Calculated properties

## a shorted capacitor of polar (Pca21) Hf0.5Zr0.5O2 (001) between Si-ended CoSi2(001) electrodes, 8 cation planes thick, ordered alloy, fluorite-type CoSi2 strained to fit the film, abrupt single-domain model, polarization counted from cubic fluorite, with 1/2 H added for each outermost cation at its top interface, polarized away from the top interface
PBEsol with a finer k-mesh on r2SCAN+rVV10 geometries results
remark: not checked against measurements; the electrode is strained by up to 5.1%; includes any change in the interface's reconstruction
energy change from the stoichiometric interface, relative to H2 at 0 K, uncorrected: -0.45 eV per H added